Computed values

Al4 O12 Sc1 Y3 [Pm]
functional: r2SCAN meta-GGA
hole mass (harmonic mean over directions): 1.130 m_e
shear modulus (Hill average): 124.7 GPa
Young's modulus (Hill average): 313.5 GPa
energy of mixing from ScAlO3 and YAlO3 in the Pnma structure: 13.14 meV/atom
Poisson's ratio (Hill average): 0.257
longitudinal speed of sound in a polycrystal: 8.654 km/s

Ca3MgSO3 [Amm2]
functional: r2SCAN meta-GGA
remark: doubtful
mean electron effective mass: 0.59 electron masses